Simulation summary

- GeZnZr (I4/mmm, tetragonal): DFT-r2SCAN spin polarization of the current (negative for minority spin) 0.0 %